- clean Si0.75Ge0.25(001)-2×1, band of the rock of SiH2 bonded to two Si (mixed with the motion of the slab's own bonds; torsion of SiH2 bonded to Si; the lower in wavenumber of 2 such; one mode per cell) at the reacting site after the step Si2H6(g) → Si2H5* + H* (at the two atoms of one dimer (bare Si and bare Si)), 2.4 nm² cell: r2SCAN+rVV10 (remark: not checked against measurements; this method's intensities are noisy on Si and Ge, and weak ones by twofold or more; the product may have lower forms; less sure, as it couples to atoms that were held) infrared intensity per cell for polarization perpendicular to the surface 1.3 km/mol
- AlN(10-10), with one NH2 on each top Al and one H on each top N, band of the rock of NH2 bonded to Al (mixed with the Al-N stretch of NH2 bonded to Al; motion of the slab's own bonds; 7 modes per cell) at the reacting site before the step N-H* + HfCl4 → N-HfCl3* + HCl, 0.9 nm² cell: r2SCAN+rVV10 (remark: not checked against measurements) infrared intensity per cell for polarization perpendicular to the surface 79 km/mol